According to HSE06 hybrid DFT, Mg on Si's site next to Si on N's site in β-Si3N4 (space group P63/m) (on the N site with 3 Si neighbours at a mean 1.74 Å, net spin 1 μB at charge +2 and 0 μB at charge +1, in a metastable form at charge +1) (remark: it has rearranged away from the named sites) has a mass-weighted lattice relaxation ΔQ between the +2 and +1 charge states of 2.53 amu^½ Å and a maximum displacement of any atom between the q = +2 and q = +1 geometries of 0.25 Å.

According to HSE06 hybrid DFT, model 3 of an O vacancy near the interface of SiO₂ on polar 4H-SiC faces (5.2 Å from the C-face 4H-SiC (000-1) interface (interface 2) into the amorphous SiO₂, bonded to 2 Si) (remark: one site in one model; not converged with the cell's size; this method missed its lab check; includes rebonding) has a 1D configuration coordinate offset ΔQ, charge states +2/0 of 11.2 amu^½ Å.

At the HSE06 hybrid DFT level, the B_Si–Mnᵢ complex in Si-I (total spin moment of 5 μB in the +1 charge state and 4 μB in the 0 charge state) shows a mass-weighted lattice relaxation ΔQ between the +1 and 0 charge states of 0.92 amu^½ Å and a maximum displacement of any atom between the q = +1 and q = 0 geometries of 0.06 Å.

According to r2SCAN meta-GGA, N on O's site in HfO2 (space group Pca21) (on the O site with 3 Hf neighbours at a mean 2.10 Å, net spin 1 μB at charge 0 and 0 μB at charge -1, in a metastable form at charge -1) has a mass-weighted lattice relaxation ΔQ between the 0 and -1 charge states of 2.88 amu^½ Å and a maximum displacement of any atom between the q = 0 and q = -1 geometries of 0.13 Å.

According to HSE06 hybrid DFT, Pd_Mg in B1 MgO (total spin moment of 1 μB in the -1 charge state and 0 μB in the -2 charge state) has a mass-weighted lattice relaxation ΔQ between the -1 and -2 charge states of 2.99 amu^½ Å and a maximum displacement of any atom between the q = -1 and q = -2 geometries of 0.24 Å.

According to HSE06 hybrid DFT, the Al_Ga–Li_Ga complex in wurtzite GaN (total spin moment of 2 μB in the 0 charge state and 1 μB in the -1 charge state) has a mass-weighted lattice relaxation ΔQ between the 0 and -1 charge states of 1.73 amu^½ Å and a maximum displacement of any atom between the q = 0 and q = -1 geometries of 0.16 Å.

According to HSE06 hybrid DFT, H interstitial close to the Si(111)/SiO₂ interface (site in a-SiO₂ at 3.4 Å from interface no. 1, bound to 1 O in the +1 state and to 1 Si in the -1 state) (remark: one site in one model; includes a wider rearrangement of the stack; its rebonding leaves an atom further out short of a bond; this method missed its lab check; includes rebonding) has a 1D configuration coordinate offset ΔQ, charge states +1/-1 of 15.5 amu^½ Å.

According to HSE06 hybrid DFT, near-interface V_Al, SiO₂ on the polar faces of Al₀.₂₅Ga₀.₇₅N (site 3.1 Å inside Al₀.₂₅Ga₀.₇₅N from interface 1, where the metal face (0001) of Al₀.₂₅Ga₀.₇₅N meets SiO₂, with 4 N nearest neighbours) (remark: one site in one model; the defect moves or rebonds away from this site; not converged with the cell's size; this method missed its lab check; includes rebonding) has a 1D configuration coordinate offset ΔQ, charge states +3/0 of 12.6 amu^½ Å.

According to DD-r2SCAN, As on Ga's site in CuAu-I ordered InGaAs2 (space group P-4m2) (net spin 1 μB at charge +1 and 0 μB at charge 0) has a mass-weighted lattice relaxation ΔQ between the +1 and 0 charge states of 2.11 amu^½ Å and a maximum displacement of any atom between the q = +1 and q = 0 geometries of 0.09 Å.

At the HSE06 hybrid DFT level, Re_Al in α-Al₂O₃ (total spin moment of 1 μB in the +3 charge state and 2 μB in the +2 charge state) shows a mass-weighted lattice relaxation ΔQ between the +3 and +2 charge states of 1.13 amu^½ Å and a maximum displacement of any atom between the q = +3 and q = +2 geometries of 0.12 Å.

According to DD-r2SCAN, N_O in hexagonal La₂O₃ (space group #164) (total spin moment of 2 μB in the +3 charge state and 1 μB in the +2 charge state) (remark: one charge is never the lowest (negative U)) has a mass-weighted lattice relaxation ΔQ between the +3 and +2 charge states of 4.32 amu^½ Å and a maximum displacement of any atom between the q = +3 and q = +2 geometries of 0.39 Å.

At the HSE06 hybrid DFT level, a Ga vacancy near the interface between HfO₂ and GaAs(110) (depth 5.0 Å in GaAs from interface 2, the lower (110) GaAs face in contact with HfO₂, bonded to 4 As) (remark: one site in one model; one charge is only metastable; the defect moves or rebonds away from this site; this method missed its lab check; includes rebonding) shows a 1D configuration coordinate offset ΔQ, charge states +3/+1 of 30.1 amu^½ Å.

At the DD-r2SCAN level, B on N's site in BN (space group F-43m) (net spin 2 μB at charge 0 and 1 μB at charge -1) (remark: the spin is unsure) shows a mass-weighted lattice relaxation ΔQ between the 0 and -1 charge states of 0.67 amu^½ Å and a maximum displacement of any atom between the q = 0 and q = -1 geometries of 0.10 Å.

According to DD-r2SCAN, the B_Si–Ge_Si complex in alpha-quartz SiO₂ (space group #154) (M_tot = 2 μ_B at q = +1, M_tot = 1 μ_B at q = 0, metastable state at q = 0) has a mass-weighted lattice relaxation ΔQ between the +1 and 0 charge states of 4.84 amu^½ Å and a maximum displacement of any atom between the q = +1 and q = 0 geometries of 0.70 Å.

According to DD-r2SCAN, Sb_Al in rhombohedral LaAlO₃ (space group #167) (total spin moment of 0 μB in the +2 charge state and 1 μB in the +1 charge state) (remark: one charge is never the lowest (negative U)) has a mass-weighted lattice relaxation ΔQ between the +2 and +1 charge states of 1.63 amu^½ Å and a maximum displacement of any atom between the q = +2 and q = +1 geometries of 0.12 Å.

According to DD-r2SCAN, La on Hf's site in HfZrO4 (space group Pc) (net spin 1 μB at charge 0 and 0 μB at charge -1) (remark: the same atoms are lower as another defect) has a mass-weighted lattice relaxation ΔQ between the 0 and -1 charge states of 3.28 amu^½ Å and a maximum displacement of any atom between the q = 0 and q = -1 geometries of 0.22 Å.